Computed values

When AgIn4Ga in I4/mcm, no. 140 is calculated with r2SCAN, the main component Vzz of the EFG tensor at Ga is 2.12 ×10²¹ V/m², the η of the EFG at Ga is 0.00, the Ga quadrupolar coupling magnitude is 8.75 MHz and the frequency of the uppermost Ga NQR line is 4.38 MHz.
When CaLaNi2P2 in P-3m1, no. 164 is calculated with r2SCAN, the main component Vzz of the EFG tensor at P is -1.35 ×10²¹ V/m² and the η of the EFG at P is 0.00.